Computed values

formula & space group & theory & states at the Fermi level [per eV per atom] \\
\hline
YZr2Ga4 & I4/mmm & r²SCAN & 0.72 \\